Simulation summary

DFT (PBEsol) gives a La_Sc center in rock-salt ScN (Fm-3m, #225) (1 out of 16) a mean density of states in a window of roughly ±0.4 eV centred on EF of 0.068 states/eV per atom.
DFT (r2SCAN) predicts that Sc substituting for Y in Y2Pt3AlSi4 (P-4m2) (1 in 8) has a cell length a of 4.026 Å, a c-axis lattice parameter of 10.52 Å, a mean dopant-site bond length (CN = 16) of 3.183 Å and a lattice volume change on a per-atom basis of -0.728 %.
hybrid DFT (HSE06) gives a slab model of the (10-11) surface of Ta5Nb2Ni6 (~8 Å thick, indexed on the ordered crystal's axes, outermost Nb replaced by Mo) a calculated E_gap of 0.0 eV.
PET-OMat-S (machine-learned potential) gives Zr2TiPd5 (I4/mmm, #139) (remark: doubtful: the cell and its end members may not have kept one structure) an excess enthalpy over a mechanical mixture of P4/mmm Ti3Pd5 and P4/mmm Zr3Pd5 of 5.728 meV/atom.
v2-sregTM predicts that a neutral V_Zr center (site 4 of 4) in Zr4NbCN4 (R3m, #160) (supercell size: 30 atoms) has a mean density of states in a window of roughly ±0.4 eV centred on EF of 0.266 states/eV per atom.
M05 gives Fe substituting for Cu in Cu2CdSiS4 (Pmn21) (1 in 8) a calculated highest occupied to lowest unoccupied eigenvalue gap of 1.690 eV, a M_tot per cell of 3 Bohr magnetons and a maximum local spin moment of 2.822 Bohr magnetons.
DFT (PBEsol) gives the La2AgCu (110) surface (P4/mmm, #123) (d_slab = 7.9 Å) a mean density of states in a window of roughly ±0.2 eV centred on EF of 1.205 states/eV per atom.
DFT (PBEsol) gives a neutral V_K center (14-fold site) in K5AgO2Cl2 (Cmmm, #65) (supercell size: 30 atoms) a M_tot per cell of 1 Bohr magnetons and a maximum local spin moment of 0.151 Bohr magnetons.
DFT (LDA) gives HfSnGe2O8 (Cmmm, #65) an orientationally averaged effective hole mass (harmonic average) of 1.502 m0.
DFT (r2SCAN) predicts that an Ag_Fe center (site 3 of 3) in MnFe2Pt2Ni (P4/mmm, #123) (1 out of 16) (remark: not the ground state) has a substitution energy of 1.1 eV.
hybrid DFT (HSE06) gives the LuFe4Ge2 (100) surface (P42/mnm, #136) (d_slab = 10.5 Å) a magnetization M of 1.5 Bohr magnetons per atom.
DFT (PBEsol) predicts that MnFeNi2 (R3m) (remark: doubtful) has a C12 of 142.5 GPa, a C13 of 79.86 GPa, a C33 of 452.1 GPa, a C44 of 103.2 GPa, a maximum local spin moment of 1.071 Bohr magnetons and a ν (Hill average) of 0.258.